{"compound": "one Zn solute atom at a substitutional site 4.0 Å under the FM Co(0001) surface", "method": "RPBE on rescaled rev-vdW-DF2 geometries", "remark": "the same calculation in rev-vdW-DF2 missed its lab check on pure metals", "substitution energy (Zn taken from solid Zn, Co returned to ferromagnetic solid Co) [eV]": 0.21}
{"compound": "rock-salt YSe", "space_group": "Fm-3m", "method": "DFT (PBEsol)", "remark": "the lattice has imaginary phonons at 295 K in one or more functionals", "lattice constant a [Å]": 5.690, "experiment": "a = 5.71 Å (rock-salt)"}
{"compound": "amorphous 4:1:1 indium-gallium-zinc oxide", "system": "O atom (bonded to 2 Ga and 1 Zn; to 1 In, 2 Ga and 1 Zn without the defect; 3.74 Å from the defect) at an O vacancy (charge +2; the missing O was bonded to 2 In and 1 Ga; nearest metals In at 2.1 Å, In at 2.2 Å, Ga at 2.2 Å, In at 3.2 Å and In at 3.9 Å)", "method": "LAK on r2SCAN geometries", "remark": "such values missed their lab check; a learned potential made the glass", "quadrupole coupling C_Q of ¹⁷O [MHz]": 4.26}
{"compound": "amorphous In-Ga-Zn oxide (In:Ga:Zn = 1:3:6)", "system": "Zn atom (neighbours O at 1.93, 1.95, 1.99 and 2.03 Å; nearest metal Zn at 2.75 Å; 4.84 Å from the defect) at an O vacancy (charge +1; the missing O was bonded to 4 Zn; nearest metals Zn at 1.9 Å, Zn at 2.0 Å, Zn at 2.8 Å, Zn at 2.9 Å and Zn at 3.2 Å)", "method": "HSE06 on r2SCAN geometries", "remark": "not checked against measurements; a learned potential made the glass; the isotropic part lacks core polarization; this form is never the stable one in HSE06", "isotropic ⁶⁷Zn hyperfine coupling [MHz]": 9.4, "principal ⁶⁷Zn hyperfine value (smallest in size) [MHz]": 8.9, "principal ⁶⁷Zn hyperfine value (middle in size) [MHz]": 9.0, "principal ⁶⁷Zn hyperfine value (largest in size) [MHz]": 10.2}
{"compound": "the aqueous cleavage of the Si-O bond of Si(OH)3-OSi(OH)3 (a cluster model of SiO2) by water (helped by H2PO4⁻)", "system": "3 further explicit waters, etchant at 1 mol/L, associative path", "method": "PBE0-D3(BJ)/SMD//B3LYP-D4", "remark": "this method missed its lab check; the change with temperature is unreliable", "log10 of the Eyring rate per bond in s⁻¹ (80 °C, 1 mol/L of etchant)": 2.2, "log10 of the Eyring rate per bond in s⁻¹ (160 °C, 1 mol/L of etchant)": 3.6}
{"compound": "bare α-Al2O3(0001)", "system": "Ga atom (in CH3Ga; bonded to C, and to 3 O of the surface) of reacted GaMe3 (split into CH3Ga (on O) and 2 × CH3 (on Al)), coverage 0.73 per nm²", "method": "HSE06 ΔSCF on r2SCAN+rVV10 geometries", "remark": "its lab check passed, but had no case like this; its calibration, in a metal, may not carry over; other products may be lower", "core-level Ga 2p3/2 binding energy (from the vacuum level of the adsorbate-free surface, calibrated to one measured line) [eV]": 1122.97}
{"compound": "α-quartz SiO2", "system": "C incorporated on the O sublattice (C_O), charge +1, spin 1/2, about C1 symmetry, nucleus: C with 1 O at 1.38 Å and 2 Si at 1.84 to 1.85 Å, part of the defect and with the most spin", "method": "r2SCAN on HSE06 geometries", "remark": "this charge is never the stable one; in a test radical the isotropic part was over 25% off the all-electron value", "isotropic ¹³C hyperfine coupling a [MHz]": 160, "axial ¹³C hyperfine coupling b (A∥ = a + 2b) [MHz]": 69.9}
{"compound": "H-Si(111) surface with each top Si atom singly terminated", "system": "etch step (*Si)GeHCl2 + HF(g) + H2O(g) → *SiH + GeHCl2F(g) + H2O(g) (HF breaking the last Ge-Si back bond, with H2O as the proton's relay), simulation box with 1.15 nm² in-plane area", "method": "transition-state theory on r2SCAN+rVV10", "remark": "this method missed its lab check on barriers", "log10 of the rate constant of crossing the barrier in s⁻¹ (from the adsorbed state, 25 °C)": -22.1, "log10 of the rate constant of crossing the barrier in s⁻¹ (from the adsorbed state, 250 °C)": -8.0, "log10 of the rate constant of crossing the barrier in s⁻¹ (from the adsorbed state, 600 °C)": -0.5}
{"compound": "gas-phase reaction Mo((CH3)3CN)2Cl2 → Mo((CH3)3CN)(NH)Cl2 + CH3C(CH2)CH3", "method": "rev-vdW-DF2//PBE0-D3(BJ)", "remark": "not checked against measurements", "reaction enthalpy at 298 K [kJ/mol]": 98.6}
{"compound": "reaction Rh(C2H4)2Cp(g) + 23/2 H2(g) → Rh(s) + 9 CH4(g)", "method": "ωB97M-V with measured sublimation enthalpies", "remark": "this method missed its lab check", "reaction enthalpy at 298 K [eV]": -10.12}
{"compound": "Xe + Hf system (two neutral atoms in free space)", "system": "classical trajectories on the repulsive branch of the lowest potential curve found, Xe impinging on stationary Hf, laboratory impact energy", "method": "scalar-relativistic r2SCAN", "remark": "not checked against measurements", "nuclear stopping cross section (at 174 eV) [eV Å²]": 509, "nuclear stopping cross section (at 521 eV) [eV Å²]": 956, "nuclear stopping cross section (at 1736 eV) [eV Å²]": 1790, "nuclear stopping cross section (at 5207 eV) [eV Å²]": 3010}
{"compound": "amorphous As2Se3", "system": "reaction As-As + H2O → As-OH + H-As of one molecule with one As-As bond, at one 2.52 Å bond picked for a low transition state, with the attacked As bonded to 2 Se and 1 As, and the leaving As to 2 Se and 1 As at angles of 86° and 96° to the bond", "method": "transition-state theory on r2SCAN+rVV10", "remark": "not checked against measurements; a learned potential made the glass; other bonds change too; the highest of 2 saddles; no tunnelling or back reaction", "log10 of the prefactor in s⁻¹ (including the zero-point term, 25 °C)": 14.7, "log10 of the rate constant in s⁻¹ (once the molecule is beside the bond, 400 °C)": 8.3, "log10 of the prefactor in s⁻¹ (including the zero-point term, 400 °C)": 13.7, "log10 of the rate constant in s⁻¹ (once the molecule is beside the bond, 900 °C)": 10.4, "log10 of the prefactor in s⁻¹ (including the zero-point term, 900 °C)": 13.5}
{"compound": "Si40C44H60 model of a-SiC:H at 42 at% H", "system": "reaction Si-Si + HCl → Si-Cl + H-Si of one molecule with one Si-Si bond, for cleavage of one typical 2.39 Å bond between the Si under attack (bound to 1 H, 2 C, 1 Si) and the departing Si (bound to 2 C, 2 Si, at 95°, 115° and 130° to that bond)", "method": "rev-vdW-DF2 on r2SCAN+rVV10 geometries", "remark": "barely checked against measurements; the glass is a bond-switching model; probably about 0.2 eV too low, to judge by coupled cluster on molecules; the highest of 2 saddles", "transition-state energy (relative to the free gas and the empty glass) [eV]": 2.25, "activation barrier (from the molecule's lowest state beside the bond) [eV]": 1.83}
{"compound": "cod adsorbed on Al/Ir-terminated IrAl(110)", "system": "cod: 1,5-cyclooctadiene", "method": "optB88-vdW//rev-vdW-DF2", "remark": "the same calculation in rev-vdW-DF2 missed its lab check on binding energies", "harmonic free energy of adsorption at 10 Pa (200 °C) [eV]": -0.19, "harmonic free energy of adsorption at 10 Pa (300 °C) [eV]": 0.11, "harmonic free energy of adsorption at 10 Pa (400 °C) [eV]": 0.41}
{"compound": "ferroelectric Pca2_1 Hf0.5Zr0.5O2(001) film sandwiched between Mo(110) electrodes under short-circuit conditions", "system": "8 cation planes thick, ordered alloy, bcc Mo strained to fit the film, abrupt single-domain model, polarization counted from cubic fluorite, with Y in place of all the outermost cations and 1/2 O removed for each outermost cation at its top interface", "method": "LDA on r2SCAN+rVV10 geometries", "remark": "not checked against measurements", "difference between the polarities in the two interfaces' mean electron barrier (polarized up minus down) [eV]": -0.92, "energy difference between the polarities (polarized up minus down) [J/m²]": -0.77}
{"compound": "the gas-phase dissociation Hf(vinyl)Cl3⁻ → Hf(vinyl)Cl2 + Cl⁻", "method": "ωB97M-V//ωB97X-D3(BJ)", "remark": "not checked against measurements", "dissociation energy at 0 K [eV]": 2.58}
{"compound": "H loss from cyclo[CCHCHCHCH]* to the surface, giving cyclo[CCCHCHCH]* + H*, on Co/Si-terminated CoSi(100)", "method": "optB88-vdW//rev-vdW-DF2", "remark": "not checked against measurements", "reaction energy (each species adsorbed separately) [eV]": 0.70}
{"compound": "ferroelectric Pca2_1 ZrO2(001) film sandwiched between Re(0001) electrodes under short-circuit conditions", "system": "8-cation-layer monodomain film, sharp interfaces, hcp Re electrodes strained to the film lattice, P referenced to cubic fluorite", "method": "r2SCAN+rVV10", "remark": "not checked against measurements", "lower principal strain of the electrode to fit the film (positive if tensile) [%]": -4.4, "higher principal strain of the electrode to fit the film (positive if tensile) [%]": 6.0}
{"compound": "solution-phase reaction HCl + Zr(OH)3(NH2) → NH3 + ZrCl(OH)3 (solvent: water)", "system": "un-ionized molecules at 1 M in pure water, without explicit solvation", "method": "r2SCAN-D4/SMD//B3LYP-D4", "remark": "checked against only a few measurements", "Gibbs energy of reaction at 25 °C [kJ/mol]": -105.4}
{"compound": "the gas-phase dissociative electron attachment e⁻ + GaMe2Br → GaMe2 + Br⁻", "method": "ωB97M-V//ωB97X-D3(BJ)", "remark": "not checked against measurements", "thermochemical threshold energy at 0 K [eV]": 0.82}
{"compound": "amorphous In-Ga-Zn oxide (In:Ga:Zn = 2:1:1)", "system": "Ga atom (bonded to 4 O at 1.80 to 1.96 Å), defect-free, quenched sample 2", "method": "r2SCAN with semicore states", "remark": "such values missed their lab check; a learned potential made the glass", "quadrupole coupling C_Q of ⁷¹Ga [MHz]": 23.0}
{"compound": "amorphous InGaZnO4 of low density (5.53 g/cm³)", "system": "O atom (neighbours Ga at 1.87 Å (which has 4 O), Zn at 1.89 Å (4 O), In at 2.06 Å (5 O); 3.23 Å from the defect) at an O vacancy (charge 0; the missing O was bonded to 1 Ga and 3 Zn; nearest metals Zn at 1.7 Å, Ga at 1.8 Å, Zn at 2.2 Å, Zn at 3.3 Å and Zn at 3.5 Å)", "method": "LAK on r2SCAN geometries", "remark": "such values missed their lab check; a learned potential made the glass", "quadrupole coupling C_Q of ¹⁷O [MHz]": 3.27, "field-gradient asymmetry η": 0.34}
{"compound": "zinc-blende Si0.5Ge0.5", "space_group": "F-43m", "system": "Se incorporated on the Si sublattice (Se_Si), an ordered alloy, charge +2, atom: Si with 4 Ge at 2.39 to 2.41 Å, 4.0 Å from the defect", "method": "HSE06 ΔSCF on r2SCAN geometries", "remark": "such values missed their lab check; one k-point can split like atoms by about 0.3 eV; the frozen core may make Si's shifts 10 to 20% too large", "core-level Si 2p binding-energy shift (relative to the perfect crystal) [eV]": 0.56}
{"compound": "a-Ga-Zn-O (cation ratio Ga:Zn = 1:5)", "system": "O atom (bonded to 2 Ga and 2 Zn at 1.86 to 2.06 Å), no defects, quench #2", "method": "LAK on r2SCAN geometries", "remark": "such values missed their lab check; a learned potential made the glass", "quadrupole coupling C_Q of ¹⁷O [MHz]": -2.05}
{"compound": "a 2-atom Ir cluster on Cu(111)", "system": "unreacted with the surface", "method": "RPBE", "remark": "the same calculation in r2SCAN+rVV10 missed its lab check", "energy of the heaped or upright form less the flat-lying form [eV]": 1.71}
{"compound": "amorphous In-Ga-Zn oxide (In:Ga:Zn = 2:2:1)", "system": "O atom (bonded to 2 In, 1 Ga and 1 Zn; 2.89 Å from the defect) at interstitial H (charge -1; as H on metal; nearest metals Zn at 1.6 Å, In at 2.3 Å, In at 2.6 Å, Ga at 3.4 Å and In at 3.6 Å)", "method": "LAK on r2SCAN geometries", "remark": "such values missed their lab check; a learned potential made the glass; usually not the lowest form at this charge; the sign means little, as η is near 1", "quadrupole coupling C_Q of ¹⁷O [MHz]": 1.79}
{"compound": "amorphous 3:2:1 indium-gallium-zinc oxide", "system": "Ga atom (bonded to 4 O at 1.79 to 1.90 Å) (the lower in coupling of 2 such), no defects, quench #1", "method": "HSE06 on r2SCAN geometries", "remark": "such values missed their lab check; a learned potential made the glass", "quadrupole coupling C_Q of ⁷¹Ga [MHz]": -20.0}
{"compound": "amorphous 4:2:3 indium-gallium-zinc oxide", "system": "O atom (bonded to 2 In, 1 Ga and 1 Zn; to 2 In and 1 Ga without the defect; 3.61 Å from the defect) at interstitial H (charge -1; as a hydroxyl; nearest metals In at 2.3 Å, In at 2.5 Å, Zn at 2.5 Å, In at 2.6 Å and In at 2.8 Å)", "method": "LAK on r2SCAN geometries", "remark": "such values missed their lab check; a learned potential made the glass; metals trap two of the electrons, and in HSE06 such forms are almost never as stable as charge +1", "quadrupole coupling C_Q of ¹⁷O [MHz]": 2.40}
{"compound": "O dangling bond (backed by one Si) with Cl in place of the O near the interface of SiO2 on the polar faces of 4H-SiC", "system": "3.3 Å into the a-SiO2 from interface 1, (0001) Si face of 4H-SiC in contact with SiO2", "method": "HISS", "remark": "one site in one model; shallow levels aren't counted", "stable charge across the gap of 4H-SiC [e]": 0.00}
{"compound": "homoepitaxial Al adatom on Al(111) under 3% biaxial compressive strain", "method": "transition-state theory on PBEsol with r2SCAN+rVV10's prefactor", "remark": "not checked against measurements; only a scale, as the barrier is under 3 kT", "rate per path of hopping in the easiest direction (25 °C) [s⁻¹]": 1.7e+12, "rate per path of hopping in the easiest direction (100 °C) [s⁻¹]": 1.9e+12, "rate per path of hopping in the easiest direction (250 °C) [s⁻¹]": 2.2e+12, "rate per path of hopping in the easiest direction (400 °C) [s⁻¹]": 2.4e+12}
{"compound": "the gas-phase dissociation HfCl(NH2)2⁺ → Hf(NH2)2 + Cl⁺", "method": "ωB97M-V//ωB97X-D3(BJ)", "remark": "not checked against measurements; the spin-orbit correction may lower a closed shell slightly too much", "dissociation energy at 0 K [eV]": 11.72}
{"compound": "Ca-doped SrTiO3 perovskite (4 Ca replacing Sr per 8 f.u.)", "system": "one quasi-random cell, (001) film at -2% biaxial strain, space group P42mc, pseudocubic axes a ≤ b", "method": "PBEsol on r2SCAN+rVV10 geometries", "remark": "not checked against measurements; for one orientation of the dopants", "mean Born effective charge of Ti along a [e]": 6.67, "mean Born effective charge of Ti along b [e]": 6.67, "mean Born effective charge of Ti along c [e]": 5.11, "mean Born effective charge of O along a [e]": -3.06, "mean Born effective charge of O along b [e]": -3.06, "mean Born effective charge of O along c [e]": -2.58}